fcc Al Σ7 (321)[-111] symmetric tilt GB with Ga substituted for Al, GB doped with 1 Ga per 0.30 nm², tension along z (GB normal) at 0 K, εxx = εyy = 0, 52-site bicrystal, min. width 4.9 Å, inter-GB distance 14 Å, εzz referred to the undoped bicrystal length, σzz > 0 for tension by RPBE => normal stress (at 16.5% strain) 7.3 GPa
(0001) twin boundary in WC-type TaN, uniaxial strain along the GB normal at 0 K with no lateral strain, 16-site bicrystal supercell, shortest dimension 2.9 Å, 11 Å between GBs, E_cut = 520 eV, zero strain at the clean bicrystal length, positive in tension by RPBE (remark: not fully relaxed) => normal stress (at 21% strain) 48.4 GPa